Computed values

Q: What does r2SCAN give for LuFe2Co [R-3m]?
A: The volume is 14.8 Å³/atom.

Q: What does r2SCAN+rVV10 give for YNiGa3Ge [I4mm]?
A: The elongation of the equilibrium shape is 1, the flatness of the equilibrium shape is 1.06, the share of the equilibrium shape on its main form of face is 28 %, the mean surface energy of the equilibrium shape is 1.23 J/m², the formation energy of a 5 nm particle is -0.383 eV per atom and the sphericity of the equilibrium shape is 0.95.

Q: What does r2SCAN give for the (21-31) surface plane of NiPdSi (nickel palladium silicide) [P-62m] (non-spin-polarized)?
A: The surface energy is 1.84 J/m2.

Q: What does PBEsol give for Hf4CO [P21/c]?
A: The calculated band gap is 0.00 eV.